{"compound": "monoclinic ordered Ga0.5Al0.5P", "space_group": "Cm", "method": "DFT (PBEsol)", "E_f [eV per atom]": -0.48}
{"compound": "4H diamond (C)", "lab value": "C (diamond, Fd-3m): bulk modulus = 460 GPa", "method": "DFT (PBEsol)", "compression modulus [GPa]": 452}
{"compound": "rhombohedral calcium palladium oxide (Ca4PdO6)", "space_group": "R-3c", "method": "DFT (PBE)", "remark": "without LO-TO splitting", "ω_max(Γ) [cm^-1]": 563}
{"compound": "tetragonal yttrium niobium oxide (YNbO4)", "space_group": "P-4m2", "system": "at 5 GPa", "method": "vdW-DF", "remark": "doubtful", "CBM effective mass [m_0]": 0.64}
{"compound": "hexagonal La2O3", "lab value": "a = 3.938, c = 6.136 Å (P-3m1, 298 K), density = 6.58 g/cm³", "method": "DFT (PBEsol)", "unit-cell parameter a [Å]": 3.905, "lattice constant c [Å]": 6.036, "ρ [g cm⁻³]": 6.789, "mean nearest-neighbor separation [Å]": 2.418, "shortest O–X distance (X in the first shell) [Å]": 2.348, "maximum distance from O to its first-shell neighbors [Å]": 2.697}
{"compound": "ZrWN2", "space_group": "P-6", "system": "-3% biaxial strain in the (0001) plane, other dimensions held", "method": "DFT (PBE)", "computed electronic band gap [eV]": 0.00}
{"compound": "monoclinic ordered Sc0.5In0.5N", "space_group": "P2/m", "method": "PET-MAD-S 1.6 (machine-learned potential)", "Hill-averaged shear modulus G_H [GPa]": 117.2, "Hill-averaged Young's modulus [GPa]": 292.4}
{"compound": "BiIn2GaSe6", "space_group": "R3", "method": "DFT (PBE)", "cell volume per atom [Å3/atom]": 26.9}
{"compound": "Li16Nb2N8O", "space_group": "R-3", "system": "+1.5% biaxial strain in the (11-20) plane", "method": "HSE06@PBE", "computed electronic band gap [eV]": 4.54}
{"compound": "tetragonal SrHfO3", "space_group": "I4/mcm", "system": "-0.8% biaxial strain in the (001) plane", "method": "DFT (PBE)", "E(ε) − E(0) [meV per atom]": 1.744, "average in-plane stress (tensile positive) [GPa]": -2.446}
{"compound": "trigonal SnSeTe", "space_group": "P3m1", "system": "on the lattice of PtSeTe", "method": "rev-vdW-DF2", "mean nearest-neighbor separation [Å]": 2.760, "average distance from the Sn site to its 6 nearest neighbors [Å]": 2.780}
{"compound": "LiCuGa2S4", "space_group": "Aem2", "method": "PET-OMat-S (machine-learned potential)", "E_f [eV per atom]": -0.77}
{"compound": "tetragonal intermetallic YPtBi", "space_group": "P42/mmc", "method": "DFT (PBEsol)", "cell volume per atom [Å3/atom]": 25.4}
{"compound": "cubic niobium silicide (Nb2Si)", "space_group": "Fm-3m", "method": "DFT-LDA", "density of states within about 0.2 eV of the Fermi energy [states/eV per atom]": 0.751, "average electron speed at the Fermi level [10⁵ m/s]": 5.123}
{"compound": "orthorhombic tungsten vanadium oxide (WVO4)", "space_group": "Pmma", "system": "spins ferromagnetic", "method": "HSE06 hybrid DFT", "largest local magnetic moment (spin contribution) [μ_B]": 1.565}
{"compound": "orthorhombic Ca2OF2", "space_group": "Cmmm", "system": "at 1.5 GPa", "method": "PBE+D3", "remark": "doubtful", "hole effective mass m_h* harmonically averaged over directions [m_0]": 2.653}
{"compound": "tetragonal intermetallic Fe2PdNi", "space_group": "P4/mmm", "system": "on the lattice of Fe2CoNi", "method": "DFT (PBEsol)", "remark": "doubtful", "density of states within about 0.4 eV of the Fermi energy [states/eV per atom]": 1.198, "largest local magnetic moment (spin contribution) [μ_B]": 2.873}
{"compound": "trigonal intermetallic Nb3W2Mo", "space_group": "P3m1", "system": "+1.6% uniaxial strain along [11-20]", "method": "optB88-vdW", "cell volume per atom [Å3/atom]": 17.1}
{"compound": "rhombohedral ordered Si0.5Ge0.5", "space_group": "R3m", "method": "DFT (PBEsol)", "cell volume per atom [Å3/atom]": 21.4}
{"compound": "pyrite-type ZnSe2", "space_group": "Pa-3", "method": "DFT (PBEsol)", "cell volume per atom [Å3/atom]": 20.3}
{"compound": "monoclinic niobium vanadium oxide (Nb3VO8)", "space_group": "P2/m", "method": "DFT (PBE)", "net spin moment [Bohr magnetons per atom]": 0.23}
{"compound": "Cs5Sr2Bi3", "space_group": "I4/mmm", "method": "r2SCAN meta-GGA", "cell volume per atom [Å3/atom]": 51.4}
{"compound": "trigonal TaVCN", "space_group": "P3m1", "system": "+3% biaxial strain in the (10-10) plane", "method": "PET-OMat-S (machine-learned potential)", "cell volume per atom [Å3/atom]": 10.6}
{"compound": "BiTeCl", "system": "two-dimensional crystal, -0.8% uniaxial strain along a shortest lattice vector", "method": "DFT (PBEsol)", "E(ε) − E(0) [meV per atom]": 0.473, "in-plane uniaxial stress (+ tensile, − compressive) [N/m]": -0.238}